A gain peak (mostly the wag of CH2 bonded to C and S) in the infrared difference spectrum (after less before, reacting groups only, field normal to the surface, 20 cm-1 line width) of the step EtSH → SEt* + H* (EtSH dissociates at a bond to H) on bare W(110) (1.1 nm² cell) was studied in r²SCAN+rVV10 (remark: such values missed their lab check in r2SCAN+rVV10; the product may have lower forms), where its harmonic wavenumber equals 1238 cm-1.
The band of the antisymmetric La-O stretch of O bonded to Hf and three La (mixed with the Hf-O stretch of OH bonded to Hf and two La; skeletal bend at La bonded to eight O; one mode per cell) at the reacting site before the step O-HfCl3* + H2O → O-HfCl2(OH)* + HCl (earlier: HfCl4 binds at O-H and loses Cl as HCl) on hydroxylated hexagonal La2O3(0001), with 10.0 OH per nm² (1.2 nm² cell) was studied in r²SCAN+rVV10 (remark: such values missed their lab check in r2SCAN+rVV10; one of several forms of this termination), where its harmonic wavenumber equals 427 cm-1 and its harmonic wavenumber with D in place of H equals 415 cm-1.